DFT results

ordered InP0.25As0.75 (P-43m) (+0.8% strain applied along the [111] axis) was studied in PBEsol+D3(BJ), where its calculated band gap equals 0.00 eV.
Ge4HfN8Si (R3m) was studied in LDA, where its mean electron effective mass equals 0.46 m_e.
δ-molybdenum mononitride (P63mc) ((0001)-plane biaxial strain: +1.5%) was studied in PBE, where its lattice constant a equals 5.833 Å, its lattice constant c equals 5.605 Å, its density equals 8.845 g/cm³, its mean distance to the nearest neighbour equals 2.153 Å, its shortest distance from N to its first shell of neighbours equals 2.140 Å and its longest distance from N to its first shell of neighbours equals 2.235 Å. Measurements on unstrained MoN (hexagonal) find a density of 9.2 g/cm³ (298 K). Measurements on unstrained MoN (hexagonal, P63mc) find a = 5.725, c = 5.608 Å (superstructure cell with doubled axes).
Within PBE+D3(BJ), AlAsBSb (R3m) is found to have a lowest optical phonon at the zone centre (negative if imaginary) of 77.95 cm⁻¹.